Computed values

Compound  Symmetry  System  Functional  Remark  Result
YRu₂GeSi  I4mm, tetragonal  -  PET-OMat-S (machine-learned potential)  -  volume 17.3 Å³/atom
In3AlP2As2  Amm2  +1.5% uniaxial strain along [001], other dimensions held  HSE06  without LO-TO splitting  top optical phonon 360 cm-1
CsCuSe  Cmcm, orthorhombic  -  r2SCAN  without LO-TO splitting  top optical phonon 332 cm-1
ilmenite-type ZnGeO3  R-3  -  r2SCAN  -  energy of formation -1.76 eV/atom
CsRbHOCl  P1  +1.5% biaxial strain in the (001) plane, other dimensions held  HISS  -  calculated band gap 5.47 eV
Ag4Pd4Ge  I4/mmm  -  r2SCAN  -  lattice constant a 8.214 Å; lattice constant c 4.251 Å; density 10.76 g/cm³; mean distance to the nearest neighbour 2.691 Å
TaRuAs  F-43m, cubic  +1.5% biaxial strain in the (111) plane  r2SCAN  -  calculated band gap 0.74 eV
Sc2Zr2Cd  I4/mmm  -  revTPSS  -  density of states within about 0.2 eV of the Fermi level 1.024 states/eV per atom
Sc₂Ru₃Sn  Cmmm, orthorhombic  -  rev-vdW-DF2  -  density of states within about 0.2 eV of the Fermi level 0.694 states/eV per atom
HfScCu  I4mm, tetragonal  -  PBEsol  doubtful  resistivity from phonons at 300 K (in the basal plane) 80.53 μΩ cm; resistivity from phonons at 300 K (along c) 274.8 μΩ cm; electron-phonon coupling constant λ 1.195; electrons' mean free path at 300 K 1.158 nm
MgZn3O4  Pm  -  PBEsol  -  energy of formation -1.77 eV/atom
Ti₃Ir₂Pt  P4/mmm, tetragonal  -1.2% biaxial strain in the (001) plane  HISS+SOC  -  density of states within about 0.2 eV of the Fermi level 0.503 states/eV per atom; energy relative to the unstrained cell 5.957 meV/atom; mean in-plane stress, positive in tension -5.598 GPa
Ga₃AlAs₃Sb  R3m, rhombohedral  +3.6% shear strain between [0001] and [1-100]  GAM  -  shear stress 1.191 GPa
Mg₂Zn₃Se₄Te  Imm2, orthorhombic  at 4 GPa  PBEsol  without LO-TO splitting  top optical phonon 352 cm-1
ReMn₂Ga  Fm-3m, cubic  -  HSE12  doubtful: the cells may be in different spin or electronic states, so their differences needn't come from the stated change; without LO-TO splitting  top optical phonon 342 cm-1
TaW₃Mo₄  Pmmm, orthorhombic  -  PET-OMat-S (machine-learned potential)  without LO-TO splitting  top optical phonon 256 cm-1
La₂AgAu  R3m, rhombohedral  -  PET-MAD-S 1.6 (machine-learned potential)  -  elastic constant C44 22.61 GPa; Poisson's ratio (Hill average) 0.370; longitudinal speed of sound in a polycrystal 3.135 km/s; transverse speed of sound in a polycrystal 1.422 km/s; elastic Debye temperature 153.1 K
dizirconium carbide  R-3m, rhombohedral  -  AM05  -  resistivity times mean free path, ρλ (in the basal plane) 12.89 10⁻¹⁶ Ω m²; resistivity times mean free path, ρλ (along c) 26.28 10⁻¹⁶ Ω m²
Cd₃PbTe₄  Pmm2, orthorhombic  -  PBEsol  -  hole mass (harmonic mean over directions) 0.723 m_e
ZrNiSi₂  P4mm, tetragonal  -  HSE06  -  calculated band gap 0.00 eV
Sn4GeSeTe4  R3m  -  mTASK  -  calculated smallest direct gap 0.831 eV
tantalum mononitride  I4₁md, tetragonal  +1.6% biaxial strain in the (001) plane  PBEsol on HSE06 bands + spin-orbit coupling  -  electron mobility at 300 K (mean over directions) 424.3 cm²/(V s); electron mobility at 300 K (in the strained plane, on average) 437.7 cm²/(V s); electron mobility at 300 K (normal to the strained plane) 397.5 cm²/(V s); hole mobility at 300 K (mean over directions) 3746 cm²/(V s); hole mobility at 300 K (in the strained plane, on average) 4546 cm²/(V s); hole mobility at 300 K (normal to the strained plane) 2146 cm²/(V s)
RbAg₂F₃  Immm, orthorhombic  -  PET-MAD-S 1.6 (machine-learned potential)  without LO-TO splitting  top optical phonon 300 cm-1
scheelite-type ScVO4  I41/a  +1.5% biaxial strain in the (001) plane  SG4  -  energy relative to the unstrained cell 4.343 meV/atom; mean in-plane stress, positive in tension 4.650 GPa